formula, space group, system, method, remark, result
Sr2Cu, "I4/mcm, #140", -, GGA-PBEsol, -, density of states within about 0.2 eV of the Fermi energy 0.840 states/eV per atom; G_VRH 11.01 GPa; polycrystalline Young's modulus (Hill) 28.44 GPa; second-order elastic constant C11 43.62 GPa; second-order elastic constant C12 12.25 GPa; second-order elastic constant C13 13.77 GPa
Sr3Pt8Zn, Cm, -, rev-vdW-DF2, -, density of states within about 0.4 eV of the Fermi energy 0.487 states/eV per atom
ZrWMoS6, "Cm, #8", "atomically thin sheet, 2-layer-thick film", r²SCAN+D3(BJ), doubtful, ionization potential 6.17 eV
LaPdNiSb2, "P4/nmm, #129", -, PBEsol+DMFT, -, highest long-lived on-site d-electron moment in the paramagnetic (PM) phase 0.041 Bohr magnetons; maximum equal-time d-shell moment 0.949 Bohr magnetons; quasiparticle mass enhancement 1.077
ScNb8, "I4/mmm, #139", -, LDA, -, density of states within about 0.4 eV of the Fermi energy 1.388 states/eV per atom
Rh5Ge2Si(100) surface, "Pbam, #55", film 13.4 angstroms in thickness, EV93, -, density of states within about 0.2 eV of the Fermi energy 0.654 states/eV per atom
SrCa2Zn5Ga4, C2, -, r²SCAN, -, density of states within about 0.4 eV of the Fermi energy 0.334 states/eV per atom; G_VRH 36.93 GPa; polycrystalline Young's modulus (Hill) 91.94 GPa; ω_max(Γ) of the simulation cell 212.2 cm-1; ΔH_mix relative to SrCa2Zn9 (R-3m) and SrCa2Ga9 (R-3m) -47.04 meV atom⁻¹; VRH Poisson's ratio 0.245
CoIrRu16, C2/m, -, r²SCAN, -, density of states within about 0.4 eV of the Fermi energy 1.045 states/eV per atom; ΔH_mix relative to IrRu8 (I4/mmm) and CoRu8 (I4/mmm) 1.831 meV atom⁻¹
MgCd6ZnSe8, "P-42m, #111", "neutral vacancy on the Cd sublattice (V(Cd)) (site 1 of 3), pure-element reservoirs, 32-atom supercell", LDA, doubtful: it includes the strain energy of another functional's geometry, defect formation energy 3.66 eV
HfZr3Ti4As4, "Amm2, #38", -, PET-OMAD-S (machine-learned potential), -, formation enthalpy -1.04 eV/atom
Ga4NP2As, P3m1, -, r²SCAN+D3(BJ)+SOC, doubtful: it includes the strain energy of another functional's geometry, formation enthalpy -0.31 eV/atom
Ga7P2As3Sb2, "P1, #1", -, GGA-PBEsol, -, computed energy separation between the highest filled and lowest empty states 0.099 eV